Q: What does HISS give for Sc on Hf's site near the interface of amorphous HfO2 on amorphous InGaZn4O7 (0.7 Å into the amorphous HfO2 from interface 1, at a site bonded to 5 O) (remark: one site in one model; a metastable level in HSE06; involves a charge at which the stack's own anions bond to each other; the same calculation in HSE06 missed its lab check)?
A: The (+1/0) charge transition level above the VBM of amorphous InGaZn₄O₇ is 2.15 eV.

Q: What does PBEsol + Landauer transport give for the Mo2N (fcc metal with ordered N in half of its octahedral holes)(001) / fcc Rh(111) junction (listed from the bottom up, matched at 5:15 surface cells, strained by up to 1.9%, each crystal's close-packed rows turned from the last one's by 4°) (remark: the same calculation in r2SCAN missed its lab check on sharp joins of pure metals; an idealized interface; may not be converged)?
A: The specific resistance is 1.72 fΩ m², the avg. electron reflectance as seen from the bottom Mo₂N side is 53.1 %, the 1 − T̄ for electrons incident from the upper Rh (T̄ = mean transmission probability) is 82.4 % and the conductance per area from the Landauer formula is 0.3933 ×10¹⁵ S/m².

Q: What does RPBE//rev-vdW-DF2 give for CH₃OH(ads) on HfN(100) with Hf/N termination (remark: the same calculation in rev-vdW-DF2 missed its lab check)?
A: The binding energy to the surface (negative if bound) is -0.30 eV and the formation energy (gas-phase references: CH₄, H₂O, H₂) is 0.98 eV.

Task: estimate the HISS result for an O vacancy with 2 F atoms added near the interface between amorphous Al₂O₃ and monolayer MoS₂ (1.5 Å into the amorphous Al2O3 from interface 1) (remark: one site in one model; not checked against measurements).
Answer: passivation energy gain relative to 2 free F atoms (positive = bound), for charge 0 both with and without the added atoms 12.58 eV

Task: estimate the B2GP-PLYP-D3(BJ)//ωB97X-D3(BJ) result for the gas-phase dissociative ionization e⁻ + As(OH)(OiPr)2 → As(OH)(OiPr)⁺ + OiPr + 2 e⁻ (remark: not checked against measurements).
Answer: 0 K thermochemical limit for the reaction 10.39 eV

Q: What does r2SCAN+rVV10 give for an isolated Ti adatom on Ta(110) under 3% biaxial tensile strain (remark: this method missed its lab check on metal adatoms; functionals disagree on its spin)?
A: The energy change on adsorbing an isolated atom on the surface (negative if bound) is -4.613 eV.

Task: estimate the HSE06 on r2SCAN geometries result for an In atom (bonded to 5 O and 1 H; to 6 O without the defect; 2.01 Å from the defect) at an O vacancy holding one H (charge -1; as H on metal; the missing O was bonded to 2 In and 2 Ga; nearest metals Ga at 1.9 Å, In at 2.1 Å, In at 2.2 Å, Ga at 2.3 Å and Ga at 3.6 Å) in amorphous indium-gallium oxide (1:1 In:Ga) (remark: such values missed their lab check, which had only other elements; a learned potential made the glass; metals trap two of the electrons, and in HSE06 such forms are almost never as stable as charge +1).
Answer: quadrupole coupling constant C_Q of ¹¹⁵In -200 MHz

Task: estimate the HSE result for a complex of a C substitutional on O and a S substitutional on O (C_O–S_O) in m-HfO₂ (charge +1, spin 1/2, on the O site with 3 Hf at a mean 2.08 Å and the O site with 3 Hf at a mean 2.08 Å, about C1 symmetry, nucleus: S with 1 C at 1.72 Å and 4 Hf at 2.42 to 3.06 Å, part of the defect, 1.72 Å from the atom with the most spin) (remark: the isotropic part lacks core polarization).
Answer: smallest-magnitude principal component of A(³³S) -13.3 MHz, intermediate-magnitude principal value of the ³³S hyperfine tensor -16.2 MHz and largest-magnitude principal component of A(³³S) 16.2 MHz

Q: What does r²SCAN give for an O atom (bonded to 2 Ga and 1 Zn; 3.65 Å from the defect) at interstitial H (charge +1; as a hydroxyl; nearest metals Ga at 2.4 Å, Zn at 2.5 Å, In at 2.6 Å, In at 2.8 Å and Zn at 3.4 Å) in a-In–Ga–Zn–O with cation ratio In:Ga:Zn = 1:4:1 (remark: such values missed their lab check; a learned potential made the glass)?
A: The ¹⁷O quadrupole coupling constant (C_Q) is 5.80 MHz and the quadrupolar asymmetry is 0.35.

Task: estimate the RPBE//rev-vdW-DF2 result for dissociation of adsorbed cyclo[CCH₂CH₂CHCCH₂CHCH] into cyclo[CCH₂CHCHCCH₂CHCH]* and H* on Rh(100).
Answer: intrinsic activation energy of the surface step, from the adsorbed reactant 0.55 eV

Q: What does CCSD(T)//ωB97X-D3(BJ) give for the gas-phase dissociative electron attachment e⁻ + MgCl(NEtMe) → Mg(NEtMe) + Cl⁻ (remark: not checked against measurements)?
A: The 0 K thermochemical limit for the reaction is 1.37 eV.

Task: estimate the DFT-LDA result for strontium-doped Hf₀.₇₅Zr₀.₂₅O₂, antipolar orthorhombic phase (Pbca), 6.25% of cation sites doped, 3.12% of oxygen sites vacant as compensation (stress-free, one quasi-random Hf23Zr7Sr2O62 cell) (remark: not checked against measurements).
Answer: E − E_Pca2_1 -25.1 meV per formula unit

Q: What does HISS give for an As DB (AsGaIn back-bonded) near Al₂O₃/In₀.₅Ga₀.₅As(001) with As termination (1.3 Å into the In0.5Ga0.5As from interface 1, the upper As-terminated (001) face of In0.5Ga0.5As against Al2O3, total charge 0, reaction: As• + NH3 → As-NH2 + H) (remark: one path at one site in one model; the dangling bond's spin starts on another atom; the molecule starts bonded to another atom; the released atom ends up bonded, not free; an end point may not be fully relaxed; may include a change elsewhere in the stack; more than one step, with one saddle converged; not checked against measurements)?
A: The forward activation energy is 3.22 eV.

Task: estimate the HSE06 ΔSCF on r2SCAN+rVV10 geometries result for a Br atom (bonded to Si of the surface) of reacted HBr (split into Br (on Si) and H (on N)) on pristine β-Si₃N₄(101̄0) (coverage 0.76 per nm²) (remark: its lab check passed, but had no case like this; other products may be lower).
Answer: BE(Br 3d5/2) relative to E_vac of the surface prior to adsorption (single-line experimental calibration) 75.54 eV

Task: estimate the r2SCAN on HSE06 geometries result for C on O's site next to C on O's site in monoclinic ZrO2 in P21/c (charge +1, spin 1/2, on the O site with 3 Zr at a mean 2.09 Å and the O site with 3 Zr at a mean 2.09 Å, about C1 symmetry, nucleus: Zr with 6 O at 2.06 to 2.22 Å and 1 C at 2.38 Å, 2.38 Å from the atom with the most spin) (remark: not checked against measurements).
Answer: CQ(⁹¹Zr) -47.7 MHz

Task: estimate the r2SCAN ΔSCF on r2SCAN+rVV10 geometries result for a C atom (in a molecule with no bond to the surface; bonded to 3 H and C; one of 3 alike) of intact adsorbed (2,4-dimethylpentadienyl)(ethylcyclopentadienyl)ruthenium on amorphous Al₂O₃ with 7.2 OH groups/nm² (coverage 0.90 per nm²) (remark: its lab check passed, but had no case like this; one small patch, and a learned potential made the glass; the surface is metastable, as it has a lower form).
Answer: BE(C 1s) relative to E_vac of the surface prior to adsorption (single-line experimental calibration) 289.77 eV